Simulation summary

compound; system; theory; remark; result
ZnO (P63mc) with Re on 2.78% of the Zn sites (1.2×10²¹ cm⁻³); periodic array of neutral dopants, at the undoped r2SCAN lattice, site symmetry 1; r2SCAN meta-GGA; "not checked against measurements; another form is close in energy, and other methods may prefer it"; "average bond length around Re 2.053 Å; shortest Re nearest-neighbor distance 1.865 Å; d_max(Re–NN) 2.307 Å; deviation of the rhenium position from the ideal site 0.44 Å; net magnetisation per impurity atom 3 μB; mean NN distance d_NN of the replaced atom (undoped host) 1.973 Å"
Re-doped InGaZnO4 (R3m, 11.1% of In sites substituted, 1.4×10²¹ cm⁻³); Ga and Zn in different layers, q = 0 dopant with periodic images, r2SCAN lattice of the undoped host, site point group m; r2SCAN meta-GGA; "not checked against measurements; the cell's shape limits the site symmetry"; "average bond length around Re 2.060 Å; shortest Re nearest-neighbor distance 2.055 Å; d_max(Re–NN) 2.066 Å; deviation of the rhenium position from the ideal site 0.00 Å; mean NN distance d_NN of the replaced atom (undoped host) 2.188 Å"